Computed values

| formula | symmetry | case | theory | remark | result |
|---|---|---|---|---|---|
| Si$_2$S$_3$ | No. 166 | - | BEEF-vdW | - | DOS within ~0.2 eV of E$_F$ 0.204 states/eV per atom |
| Zn3SiAl | P63mc | - | SG4 | doubtful: the k-mesh, or the interpolation on it, may be too coarse | DOS within ~0.2 eV of E$_F$ 0.256 states/eV per atom |
| La2RuLi3 | R-3m | - | DFT (LDA) | - | DOS within ~0.2 eV of E$_F$ 0.695 states/eV per atom |
| Ag$_2$Sb | No. 15 | - | DFT (r2SCAN) | - | DOS within ~0.2 eV of E$_F$ 0.422 states/eV per atom; G$_{VRH}$ 5.78 GPa; E$_{VRH}$ 16.90 GPa; Voigt-Reuss-Hill Poisson ratio ν$_{VRH}$ 0.462; polycrystalline longitudinal sound velocity 3.010 km/s; polycrystalline transverse sound velocity 0.799 km/s |
| NiAs-type PdTe | - | - | hybrid DFT (HSE06) | - | DOS within ~0.2 eV of E$_F$ 0.394 states/eV per atom; mean Fermi speed 6.831 10⁵ m/s |
| PdNiGe | P4/nmm | +1.5% uniaxial strain along [110] | DFT-PBEsol | - | DOS within ~0.2 eV of E$_F$ 0.170 states/eV per atom; elastic strain energy 1.931 meV atom⁻¹; σ$_{uniaxial}$ (tensile > 0) 3.040 GPa |
| PtCoO$_2$ | No. 166 | +1.5% biaxial strain parallel to (10$\bar{1}$0) | DFT-PBEsol | doubtful: the average over energy may be far from the value at the Fermi level itself, and can even change the other way | DOS within ~0.2 eV of E$_F$ 0.216 states/eV per atom |
| Pd3Cu2 | R-3m | at 8 GPa | DFT (LDA) | - | DOS within ~0.2 eV of E$_F$ 0.886 states/eV per atom |
| TaPt | No. 129 | -1.5% biaxial strain parallel to (100) | hybrid DFT (HSE06) | - | DOS within ~0.2 eV of E$_F$ 0.331 states/eV per atom; mean Fermi speed 7.252 10⁵ m/s; elastic strain energy 6.011 meV atom⁻¹; average in-plane stress (tensile positive) -3.919 GPa |
| BaMoN$_2$ | No. 129 | - | hybrid DFT (HSE06) | - | DOS within ~0.2 eV of E$_F$ 0.432 states/eV per atom |
| Ca$_2$Mg$_3$Pd$_2$ | No. 12 | -1% biaxial strain parallel to (001) | hybrid DFT (HSE06) | - | DOS within ~0.2 eV of E$_F$ 0.397 states/eV per atom; elastic strain energy 0.990 meV atom⁻¹; average in-plane stress (tensile positive) -0.711 GPa |
| YCd$_2$ | No. 191 | - | LDA+SOC | - | DOS within ~0.2 eV of E$_F$ 0.711 states/eV per atom; mean Fermi speed 5.274 10⁵ m/s |
| Sc$_2$Te$_3$ | No. 15 | under 4 GPa | DFT-PBEsol | - | DOS within ~0.2 eV of E$_F$ 0.131 states/eV per atom |
| Nb$_2$P$_3$ | No. 187 | - | DFT (r2SCAN) | - | DOS within ~0.2 eV of E$_F$ 0.712 states/eV per atom; isotropically averaged Drude plasma energy 3.032 eV; intraband plasma frequency ω$_p$ (E ∥ ab) 3.213 eV; ħω_p,c 2.633 eV; orientation-averaged ρλ product 17.89 10⁻¹⁶ Ω m²; ρλ figure of merit for basal-plane transport 15.93 10⁻¹⁶ Ω m² |
| IrCuAl$_3$ | No. 107 | - | hybrid DFT (HSE06) | - | DOS within ~0.2 eV of E$_F$ 0.260 states/eV per atom; G$_{VRH}$ 40.29 GPa; E$_{VRH}$ 110.4 GPa; C$_{11}$ 251.1 GPa; C$_{12}$ 93.89 GPa; C$_{13}$ 115.0 GPa |
| Bi$_2$PS | No. 166 | - | DFT (r2SCAN) | - | DOS within ~0.2 eV of E$_F$ 0.444 states/eV per atom; mean Fermi speed 8.880 10⁵ m/s |
| Ti$_4$RhIn | No. 123 | - | hybrid DFT (HSE06) | doubtful: it relaxed to a cell whose proportions differ from the given one's by over 8% | DOS within ~0.2 eV of E$_F$ 0.268 states/eV per atom |
| TiNbMo$_3$ | No. 160 | - | DFT-PBEsol | - | DOS within ~0.2 eV of E$_F$ 0.679 states/eV per atom; G$_{VRH}$ 85.19 GPa; E$_{VRH}$ 226.7 GPa; C$_{11}$ 329.9 GPa; C$_{12}$ 168.2 GPa; C$_{13}$ 180.0 GPa |
| TaFePtPd | No. 119 | +1% biaxial strain parallel to (001) | DFT (r2SCAN) | - | DOS within ~0.2 eV of E$_F$ 0.726 states/eV per atom; mean Fermi speed 2.890 10⁵ m/s; spin polarisation in the vicinity of the Fermi level -52.63 %; maximum atom-resolved spin moment 2.627 Bohr magnetons; elastic strain energy 2.968 meV atom⁻¹; average in-plane stress (tensile positive) 2.952 GPa |
| RhPt | No. 141 | - | HISS | - | DOS within ~0.2 eV of E$_F$ 1.012 states/eV per atom; mean Fermi speed 4.835 10⁵ m/s |
| WCoP | P-62m | - | DFT (LDA) | - | DOS within ~0.2 eV of E$_F$ 0.645 states/eV per atom |
| MoP$_2$ | No. 36 | uniaxial [100] strain of -1.5% | DFT (LDA) | - | DOS within ~0.2 eV of E$_F$ 0.167 states/eV per atom |
| VHf$_2$S$_2$Se$_4$ | No. 5 | in the SnHf$_2$S$_2$Se$_4$ lattice | BEEF-vdW | - | DOS within ~0.2 eV of E$_F$ 0.375 states/eV per atom; spin polarisation in the vicinity of the Fermi level 90.59 %; maximum atom-resolved spin moment 1.328 Bohr magnetons |
| Ta$_2$CoRu$_5$ | No. 139 | under 6 GPa | OFR2 | - | DOS within ~0.2 eV of E$_F$ 1.059 states/eV per atom |
| Zr$_2$FeRh | No. 123 | - | DFT-PBEsol | - | DOS within ~0.2 eV of E$_F$ 0.688 states/eV per atom; mean Fermi speed 4.025 10⁵ m/s; spin polarisation in the vicinity of the Fermi level 31.97 %; G$_{VRH}$ 47.81 GPa; E$_{VRH}$ 131.1 GPa; C$_{11}$ 240.9 GPa |
| BaAu$_3$In | No. 107 | - | DFT-PBEsol | - | DOS within ~0.2 eV of E$_F$ 0.400 states/eV per atom |
| BaMgAl | No. 139 | uniaxial [110] strain of -2% | DFT-PBEsol | - | DOS within ~0.2 eV of E$_F$ 0.705 states/eV per atom; elastic strain energy 1.609 meV atom⁻¹; σ$_{uniaxial}$ (tensile > 0) -0.842 GPa |
| ZrSe3 | P21/m | -3% biaxial strain in the (001) plane | DFT (LDA) | - | DOS within ~0.2 eV of E$_F$ 0.147 states/eV per atom |
| Ti3C2N | P-3m1 | - | rev-vdW-DF2 | - | DOS within ~0.2 eV of E$_F$ 0.238 states/eV per atom |
| FeB$_2$ | No. 194 | - | OFR2 | - | DOS within ~0.2 eV of E$_F$ 0.464 states/eV per atom |
| Hf$_5$Se | No. 12 | in the Hf$_5$Te lattice | DFT-PBEsol | - | DOS within ~0.2 eV of E$_F$ 1.048 states/eV per atom |
| TiAg3 | P63/mmc | +1% biaxial strain in the (0001) plane | optB88-vdW | - | DOS within ~0.2 eV of E$_F$ 1.025 states/eV per atom; spin polarisation in the vicinity of the Fermi level 25.54 %; maximum atom-resolved spin moment 0.783 Bohr magnetons |